Q: What does HISS give for Ga-site Nb (Nb$_{\mathrm{Ga}}$) in GaN (gallium nitride) (total spin moment of 0 μB in the +2 charge state and 1 μB in the +1 charge state) (remark: from an extrapolated curve; such barriers missed their lab check, and real ones can be far lower)?
A: The classical activation energy for electron capture at charge +2, from the CC diagram is 0.22 eV.

Task: estimate the transition-state theory with Eckart tunneling on PBE0-D3(BJ)//ωB97X-D3(BJ) result for the gas-phase abstraction Ru(Me-amd)2(CO)2 + H → Ru(CH3NC(CH2)NCH3)(Me-amd)(CO)2 + H2 (Me-amd: N,N'-dimethylacetamidinate) (remark: not checked against measurements).
Answer: log10(k$_∞$/cm³ molecule⁻¹ s⁻¹) at 100 °C -13.5, log10(k$_∞$/cm³ molecule⁻¹ s⁻¹) at 200 °C -13.0, log10(k$_∞$/cm³ molecule⁻¹ s⁻¹) at 300 °C -12.7 and log10(k$_∞$/cm³ molecule⁻¹ s⁻¹) at 400 °C -12.4

Q: What does harmonic transition-state theory on rev-vdW-DF2 give for the dissociation of adsorbed C$_2$H$_5$ into adsorbed C$_2$H$_4$ and H on Cu(111) (remark: this method missed its lab check on barriers)?
A: The log10 k$_f$(200 °C) in s⁻¹ is 6.2, the log10 k$_f$(300 °C) in s⁻¹ is 7.4, the log10 k$_f$(400 °C) in s⁻¹ is 8.2 and the 300 °C reverse rate constant per site at unit coverages, log10(k/s⁻¹) is 7.4.

Q: What does rev-vdW-DF2//r2SCAN+rVV10 give for the reaction Ge2H6(g) → GeH3* + GeH3* (dissociative adsorption; GeH3 goes to the Si atom and GeH3 to the As atom) at the two atoms of one dimer (bare Si and bare As) on otherwise H-saturated Si(001)(2×1) (surface supercell of 2.36 nm²) (remark: not checked against measurements)?
A: The precursor-state adsorption energy before reaction (negative = bound) is -0.41 eV and the E(product) − E(separated reactants) is -0.54 eV.

Task: estimate the HSE06 on r2SCAN geometries result for an O atom (bonded to 1 In, 1 Ga and 1 Zn; to 2 In, 1 Ga and 1 Zn without the defect; 2.56 Å from the defect) at an O vacancy (charge +2; the missing O was bonded to 2 In and 2 Zn; nearest metals Zn at 2.2 Å, Zn at 2.7 Å, In at 2.9 Å, Ga at 3.1 Å and Ga at 3.1 Å) in amorphous InGaZnO_x (In/Ga/Zn molar ratio 3/1/1) (remark: such values missed their lab check; a learned potential made the glass).
Answer: C_Q(¹⁷O) 5.42 MHz

Task: estimate the HSE result for V_O near the a-HfO$_2$/a-InGaZnO$_4$ interface (distance to interface 2 = 6.5 Å, in a-InGaZnO$_4$, nearest neighbors 1 × Ga, 1 × In, 1 × Zn) (remark: one site in one model; a metastable level; this method missed its lab check; includes rebonding).
Answer: vertical charge transition level above the VBM of amorphous InGaZnO$_4$ (charge +1 → 0) 2.80 eV, E$_{relax}$ after vertical transition (+1 → 0) 1.18 eV, vertical charge transition level above the VBM of amorphous InGaZnO$_4$ (charge 0 → +1) 0.43 eV, E$_{relax}$ after vertical transition (0 → +1) 1.19 eV and 1D configuration coordinate offset ΔQ, charge states +1/0 7.4 amu^½ Å

Q: What does PBEsol on HSE06 geometries give for O-site S (S$_{\mathrm{O}}$) in monoclinic hafnium oxide (charge +1, spin 1/2, on the O site with 3 Hf at a mean 2.08 Å, about C1 symmetry, nucleus: Hf with 6 O at 2.05 to 2.25 Å and 1 S at 2.43 Å, 2.43 Å from the atom with the most spin) (remark: this charge is never the stable one)?
A: The ∫(ρ↑ − ρ↓) dV over the atom's Voronoi cell is 0.015 electrons.

Q: What does r²SCAN give for the Mo surface vacancy on bcc Mo(110) (larger 126-site slab cell, bulk-terminated surface) (remark: this method missed its lab check on pure metals' adatoms)?
A: The E$_m$ (∥ [001]) is 1.31 eV and the diffusion barrier E$_m$ perpendicular to [001] is 1.31 eV.

Task: estimate the LAK on r2SCAN geometries result for an O atom (neighbours Ga at 1.84 Å (which has 4 O), Ga at 1.89 Å (3 O), Ga at 2.06 Å (5 O); 2.91 Å from the defect) at an O vacancy (charge +1; the missing O was bonded to 2 Ga and 1 Zn; nearest metals Zn at 1.6 Å, Ga at 1.7 Å, Ga at 2.7 Å, Ga at 3.2 Å and Ga at 3.5 Å) in amorphous Ga-Zn-O with Ga:Zn = 2:1 (remark: not checked against measurements; a learned potential made the glass; this form is never the stable one in HSE06).
Answer: ¹⁷O a$_{iso}$ -33.6 MHz, principal ¹⁷O HFCC (smallest in magnitude) -16.8 MHz, principal value of A(¹⁷O) with the second-largest magnitude -17.2 MHz and ¹⁷O hyperfine tensor eigenvalue of greatest magnitude -66.9 MHz

Q: What does ωB97M-V//r2SCAN+rVV10 give for the reaction O-H* + SnMe4 → O-SnMe3* + CH4 (first ligand exchange) on wurtzite ZnO(0001) with a bridging hydroxyl coverage of 5.6 OH/nm² (surface supercell of 1.08 nm²) (remark: not checked against measurements; the polar slab has an unscreened field)?
A: The precursor-state adsorption energy before reaction (negative = bound) is -0.64 eV, the overall reaction energy, from separated reactants to separated products is -0.89 eV, the overall reaction energy at the best site found, separated reactants to separated products is -0.99 eV, the energy of reaction from isolated reactants to adsorbed products, before any product desorbs is -1.19 eV and the desorption energy of the gaseous product is 0.29 eV.

Task: estimate the LC-ωPBE-D3(BJ)/SMD//B3LYP-D4 result for the aqueous cleavage of the As-O bond of As(OH)2-OAs(OH)2 (a cluster model of the native oxide of a III-V compound of As) by HCl (3 additional explicit water molecules, 1 M preassociated etchant, direct pathway without adduct formation) (remark: this method missed its lab check).
Answer: ΔG‡ at 25 °C (maximum rise in G from the reactants or any prior minimum) 56.3 kJ mol⁻¹ and base-10 logarithm of the per-bond Eyring rate in s⁻¹ at 25 °C and a pre-associated etchant concentration of 1 mol L⁻¹ 2.9

Task: estimate the r²SCAN result for AlN (aluminum nitride) [P6$_3$mc] (B4 structure, compression ∥ [0001], uniaxial stress state).
Answer: minimum Christoffel stiffness over all directions and polarizations (8% strain in compression) 27.2 GPa

Q: What does r²SCAN give for (Ca, Si)-codoped w-Al$_{0.67}$Sc$_{0.33}$N with Ca on 2.08% and Si on 2.08% of cation sites (zero external stress, random alloy modelled by one Al$_{30}$Sc$_{16}$SiCaN$_{48}$ SQS) (remark: not checked against measurements)?
A: The lattice parameter a is 3.273 Å and the lattice constant c is 5.024 Å.

Task: estimate the DFT-LDA result for scandium-doped wurtzite AlN (41.7% of cation sites) (biaxially strained (-3%) (0001) film, single Al$_{28}$Sc$_{20}$N$_{48}$ SQS, coherent polarization reversal through the layered hexagonal phase) (remark: the same calculation in r2SCAN+rVV10 missed its lab check; real films switch at far lower fields).
Answer: E$_c$ (intrinsic, max. path slope, forward) 27.3 MV/cm and theoretical intrinsic coercivity from the steepest slope of the polarization-reversal path, backward 27.5 MV/cm

Q: What does rev-vdW-DF2 on r2SCAN+rVV10 geometries give for the reaction Si-OH + NH3 → Si-NH2 + H2O of one molecule with one Si-OH bond in a-SiO$_2$ (1 OH per 6 Si, Si$_{36}$O$_{75}$H$_6$ supercell) (lowest located in a site search for this bond type) (remark: the same calculation in r2SCAN+rVV10 missed its lab check on reaction energies; the glass is a bond-switching model)?
A: The reaction energy ΔE (from the isolated molecule and bare glass, byproduct released as gas, negative if favorable) is 0.35 eV.

Task: estimate the GGA-PBEsol result for Ca3Cu2Al7 [R-3m] (r2SCAN structure).
Answer: ρλ along the a axis at constant λ 13.1 ×10⁻¹⁶ Ω m², ρλ along the c axis at constant λ 23.6 ×10⁻¹⁶ Ω m² and product of bulk resistivity and electron mean free path ρ$_{0λ}$ (constant λ, conductivity averaged over directions) 15.4 ×10⁻¹⁶ Ω m²